monoclinic LaY₃Sc₄O₁₂ (Pm, #6), (100) facet by r2SCAN meta-GGA => surface energy 1.48 J m-2
tetragonal ZnIn₂SnSb₄ (I4̄2m, #121), (102) facet by r2SCAN+rVV10 => surface energy 0.61 J m-2